1. Mn_2/θ-TaN(0001) with 1 ML NH occupying the next N sites, most stable 3D or vertical isomer: DFT-PBEsol (remark: an idealized termination) r_min(Mn-Mn) within the cluster 2.13 Å, shortest distance to a surface N atom 1.95 Å, net atomic charge summed over the cluster, Bader method 0.69 e, Hirshfeld net spin population N↑ − N↓ of the cluster 1.2 μ_B, metal–support adhesion energy of the whole cluster, with the free cluster held in its adsorbed shape (positive if bound) 4.31 eV
2. rearranged bare monoclinic ZrO2(001) after adsorption of 5.6 HF/nm², removal of one surface atom as H2O(g), 1.07 nm² supercell: HSE06//r2SCAN+rVV10 (remark: not checked against measurements; a rebuilt layer, which a real surface needn't reach; an upper bound) E_rem, lowest value among the sites found, any ligands sourced from the surface 0.97 eV
3. pristine cobalt (0001) substrate, surface Co atom (bonded to 9 Co, and to O of the adsorbate; 0.1 Å above the adsorbate-free surface's top heavy atom; one of 3 alike) beside intact adsorbed CF3COOH, coverage 1.19 × 10¹⁴ cm⁻²: PBEsol ΔSCF on r2SCAN+rVV10 geometries (remark: its lab check passed, but had no case like this; its calibration, in a metal, may not carry over; about the mean of a spin-split line) Co 2p3/2 BE (vs. E_F, one-point calibration to experiment) 778.13 eV
4. pristine tungsten (110) substrate, N atom (bonded to 2 C and Zr) of intact adsorbed Zr(NMe2)4, coverage 0.88 × 10¹⁴ cm⁻²: r2SCAN ΔSCF on r2SCAN+rVV10 geometries (remark: its lab check passed, but had no case like this; at best metastable, as a reacted form is lower; the hole is probably overscreened in this small cell; a charge-transfer final state, so the main line may lie higher) N 1s BE (vs. E_F, one-point calibration to experiment) 398.17 eV
5. Σ3 (112)[1-10] symmetric tilt grain boundary in CsCl-type NiAl, uniaxial strain normal to the GB at 0 K (transverse lattice clamped), 44-site bicrystal supercell, 4.0 Å minimum lateral extent, 13 Å between boundaries: RPBE (remark: not checked against measurements) fractional change in ideal strength under tension relative to the perfect lattice pulled identically in its smallest cell -14.0 %
6. 4H-SiC (space group P6₃mc) in which Se replaces 2.78% of the C atoms (1.3×10²¹ cm⁻³), supercell with periodic neutral dopants, hexagonal site, 4 nearest-neighbour Si, lattice vectors of the undoped host (r2SCAN), site symmetry m, scalar-relativistic (no SOC): DFT-r2SCAN (remark: not checked against measurements; another form is close in energy, and other methods may prefer it; one dopant per cell can't show mixed charge states) host-band free-carrier count per dopant 0.00
7. reaction of adsorbed CH3OH with adsorbed F to give adsorbed CH3O and adsorbed HF on Ru(0001) pre-covered with 11.8 F atoms per nm², supercell area of 1.02 nm²: optB88-vdW//rev-vdW-DF2 (remark: the same calculation in rev-vdW-DF2 missed its lab check on clean surfaces' barriers; only an estimate, as no saddle converged; it binds differently on the clean surface) change in transition-state energy from the clean surface, with both energies relative to the gas 1.01 eV
8. m-HfO2, Nb dopant on a Hf site complexed with an In dopant on a Hf site, charge -1, spin 1/2, about C1 symmetry, nucleus: Nb with 7 O at 1.94 to 2.27 Å, part of the defect and with the most spin: PBEsol on HSE06 geometries net unpaired spin inside the atomic Voronoi polyhedron 0.683 electrons
9. inward migration of N at the (111) surface of ferromagnetic Ni, most weakly bound N adatom at a coverage of 4.2 atoms/nm² (2 per cell), the rest remaining adsorbed, from its most stable surface site to its most stable subsurface site within 2.15 Å of the surface: RPBE + harmonic transition-state theory on rescaled rev-vdW-DF2 geometries and vibrations (remark: not checked against measurements; the saddle leads to a state with another adatom moved) common logarithm of the first-order rate constant (s⁻¹) at 200 °C 0.6, common logarithm of the first-order rate constant (s⁻¹) at 300 °C 2.8, common logarithm of the first-order rate constant (s⁻¹) at 400 °C 4.4
10. gaseous Sb(NCO)3, name: tris(isocyanato)antimony: binary-encounter-Bethe (BEB) theory on Hartree-Fock orbitals with an ωB97M-V threshold (remark: this method missed its lab check) total electron-impact ionization cross section at the peak 14.8 Å²
11. pristine rhodium (111) substrate, C atom (bonded to 3 H and C; one of 3 alike) of intact adsorbed tBuNH2, coverage 1.01 × 10¹⁴ cm⁻²: RPBE ΔSCF on r2SCAN+rVV10 geometries (remark: its lab check passed, but had no case like this) C 1s BE (vs. E_F, one-point calibration to experiment) 284.57 eV
12. MoSi2 (I4/mmm), dissolved Ga, rich limits set by the pure elements or spontaneous vacancies, ignoring other compounds: optB86b-vdW on r2SCAN geometries (remark: not checked against measurements; may not be converged with the cell's size; this route is in doubt) equilibrium interstitial diffusion activation energy Q in the Mo-rich limit, measured from its lowest-energy site 5.91 eV, equilibrium interstitial diffusion activation energy Q in the Si-rich limit, measured from its lowest-energy site 5.22 eV